Computed values

| compound | symmetry | method | remark | result |
|---|---|---|---|---|
| rhombohedral InAlCr<sub>2</sub>O<sub>6</sub> | R3, #146 | r²SCAN+U | - | electron effective mass 2.30 electron masses |
| tetragonal TaVMo<sub>6</sub> | P4/mmm, #123 | r2SCAN meta-GGA | - | quadrupole coupling size (V) 0.185 MHz; highest NQR line (V) 0.040 MHz |
| monoclinic Sr<sub>5</sub>Sn<sub>4</sub> | C2/m, #12 | HSE06 hybrid DFT | - | calculated band gap 0.00 eV |
| NaTl2Sc3F12 | R-3m | r2SCAN meta-GGA | - | hole mass (in the ab plane) 18 m_e; hole mass (along c) 5.2 m_e |
| DyPtSi | Pnma | r2SCAN meta-GGA | - | formation energy -1.30 eV per atom |
| monoclinic K<sub>6</sub>Br<sub>5</sub>F | C2/m, #12 | r²SCAN+rVV10 shifted to the HSE06 gap | - | onset of direct absorption at 1 per μm 5.63 eV; calculated onset above band gap 0.03 eV; onset of direct absorption at 10 per μm 6.61 eV; direct absorption at 589 nm 0.00 per μm; efficiency of an ideal solar cell 0.5 μm thick by direct absorption 0.0 % |
| hexagonal RhAl<sub>6</sub>Si<sub>2</sub> | P-62m, #189 | r2SCAN meta-GGA | - | permittivity at 633 nm (ε1) 15; permittivity at 633 nm (ε2) 45 |
| monoclinic K<sub>3</sub>TiCl<sub>7</sub> | Cm, #8 | r²SCAN+rVV10 | - | nearest neighbours (Ti–Cl) 2.32 Å; nearest neighbours (K–Cl) 3.04 Å |
| tetragonal Hf<sub>2</sub>NbRh | P4/mmm, #123 | r2SCAN meta-GGA | - | reflectance (450 nm) 46 %; reflectance (550 nm) 58 %; reflectance (633 nm) 62 %; reflectance (650 nm) 62 % |
| monoclinic Ti<sub>6</sub>Ir<sub>5</sub>Ga | C2/m, #12 | r2SCAN meta-GGA | - | calculated band gap 0.00 eV |
| orthorhombic Li<sub>2</sub>PO<sub>2</sub>N | Cmc2<sub>1</sub>, #36 | r2SCAN meta-GGA | - | elastic constant (C44) 86.0 GPa; elastic constant (C55) 54.5 GPa; elastic constant (C66) 39.6 GPa |
| AlMnSm3S7 | No. 173 | HSE06 hybrid DFT | 4f levels left out | calculated band gap 2.84 eV |
| tetragonal Pt<sub>12</sub>In<sub>3</sub>Ga | P4/mmm, #123 | r2SCAN meta-GGA | - | resistivity times mean free path along worst axis 15.2 ×10⁻¹⁶ Ω m² |
| tetragonal SrTaNbIr<sub>2</sub> | I-4m2, #119 | r2SCAN meta-GGA | - | permittivity at 633 nm (ε1) 5.1; permittivity at 633 nm (ε2) 14 |
| rhombohedral LaHCl<sub>2</sub> | R3m, #160 | r²SCAN+rVV10 | - | quadrupole coupling size (H) 0.029 MHz; highest NQR line (H) 0.022 MHz |
| Rb3LiSi4 | Pnma | r2SCAN meta-GGA | - | volume 31.1 Å³ per atom |